Simulation summary

DFT-LDA predicts that the (001) surface of AsMnSe (space group P2<sub>1</sub>/c) (10.7 Å film) has a work function of 5.04 eV.
WC gives the (100) surface of ordered Cd<sub>0.4</sub>Zn<sub>0.6</sub>S<sub>0.6</sub>Se<sub>0.4</sub> (space group Imm2) (6.0 Å film) (remark: doubtful: it includes the strain energy of another functional's geometry) a surface energy of 0.54 J/m2.
BEEF-vdW predicts that ordered Sr<sub>0.2</sub>Ca<sub>0.8</sub>S (space group C2/m) has a calculated smallest direct gap of 3.111 eV.
r2SCAN meta-GGA gives the (100) surface of BaGaPt (space group P4/nmm) (4.6 Å film) a work function of 1.93 eV.
GGA-PBEsol gives the (101) surface of Co<sub>2</sub>RhSc<sub>3</sub> (space group P4/mmm) (8.9 Å film) a calculated band gap of 0.00 eV.
r2SCAN meta-GGA predicts that Cr3MoB4 (space group Cm) has a density of states within about 0.4 eV of the Fermi level of 0.587 states/eV per atom and an energy of mixing from CrB and MoB in the Cmcm structure of 36.15 meV/atom.
r2SCAN meta-GGA predicts that neutral antisite arsenic on the phosphorus sublattice (As<sub>P</sub>) in ordered InP<sub>0.25</sub>As<sub>0.75</sub> (space group Pmn2<sub>1</sub>) (32-atom cell) has a mean outward shift of the defect site's first shell of neighbours of 0.059 Å and a largest shift of a host atom of 0.069 Å.
HSE06 hybrid DFT gives arsenic substituting for carbon (As<sub>C</sub>) in CSi<sub>5</sub>Sn<sub>2</sub> (space group Pm) (1 in 4) a density of states within about 0.4 eV of the Fermi level of 0.140 states/eV per atom.
GGA-PBEsol gives CeCuOTe (space group P4/nmm) a spin polarisation near the Fermi level of 98.55 % and a largest spin moment on one atom of 0.826 μB.
optB88-vdW predicts that Pt2SSe2Te (space group Pm) has a density of states within about 0.4 eV of the Fermi level of 0.262 states/eV per atom.
optB88-vdW gives In5Te2Se2S (space group R3m) (remark: doubtful: it includes the strain energy of another functional's geometry) a formation energy of -0.41 eV/atom.
HSE06 hybrid DFT predicts that the (110) surface of S<sub>2</sub>Se<sub>2</sub>SnTi (space group Imm2) (15.3 Å film) has a calculated band gap of 0.93 eV.
DFT-LDA predicts that neutral interstitial phosphorus (P<sub>i</sub>) in rhabdophane-type LaO<sub>4</sub>P (36-atom cell) has a net spin moment of the cell of 1 μB and a largest spin moment on one atom of 0.602 μB.
r2SCAN meta-GGA predicts that phosphorus substituting for selenium (P<sub>Se</sub>) (site 1 of 4) in Cd<sub>3</sub>Mg<sub>3</sub>Se<sub>4</sub>Te<sub>2</sub> (space group P3m1) (1 in 16) (remark: doubtful: the moment doesn't fit the electron count, so bands are partly filled on this k-mesh) has a calculated widest gap near the Fermi level of 1.208 eV and a calculated gap between filled and empty levels of 0.000 eV.
r2SCAN meta-GGA gives O<sub>2</sub>PbZr<sub>2</sub> (space group I4/mmm) a lattice constant a of 3.691 Å and a lattice constant c of 11.97 Å.
HSE06 hybrid DFT predicts that H substituting for O in LiNbO3-type MgTiO3 (space group R3c) (1 in 24) has a calculated widest gap near the Fermi level of 2.960 eV, a calculated gap between filled and empty levels of 1.911 eV, a net spin moment of the cell of 1 μB and a largest spin moment on one atom of 0.689 μB. Measurements on undoped MgTiO3 (R-3) find a band gap of 3.7 eV (298 K).